Sc5SbSe5 (C2/m) by GGA-PBEsol -> V/N 22.0 A^3/atom
Ni₃YSi₃ (I4/mmm) by r2SCAN-L -> N(E) within ~0.4 eV of E_F 0.374 states/eV per atom
Pt₂Sc₃, (101̄0) surface slab, ~12 Å thick, outermost Pt replaced by Ni by GGA-PBEsol -> nearest-neighbor distance averaged over all atoms 2.615 Å, height difference Δz between the highest and lowest atoms 10.03 Å, minimum distance d_min from a substitution site to any atom in the rest of the slab 2.488 Å
Zr8N3O2 (C2/m) by GAM -> N(E) within ~0.4 eV of E_F 0.514 states/eV per atom
ZnAu₂Mg₄ (R3̄m), tin substituting for zinc, 1-in-7 replacement by PET-MAD-S 1.6 (machine-learned potential) -> substitutional energy 0.30 eV
Al₂MgBa₂As₄(010) surface (C2/m), 8.1 Å thin film by SCAN+rVV10 (remark: doubtful: it includes the strain energy of another functional's geometry) -> surface energy 0.95 J/m^2
Al₂SrGe₂O₈ (P3̄) by DFT-LDA (remark: doubtful: it includes the strain energy of another functional's geometry) -> formation energy per atom -2.67 eV/atom
FeB-type ZrGe(110) surface, 5.1 Å thin film by HISS+SOC (remark: doubtful: it includes the strain energy of another functional's geometry) -> surface energy 1.59 J/m^2
Al₄CuIr₂(101̄1) surface (R3̄m), 10.8 Å thin film by HISS+SOC -> WF 4.12 eV
Ba5Ta4O15 (P-3m1) by optB86b-vdW (remark: doubtful: it includes the strain energy of another functional's geometry) -> formation energy per atom -3.30 eV/atom
CuPd₂Mg₆ (P3̄m1) by HSE -> computed E_gap 0.00 eV
RuMoGe₄ (P2₁/m) by PET-MAD-S 1.6 (machine-learned potential) -> formation energy per atom -0.07 eV/atom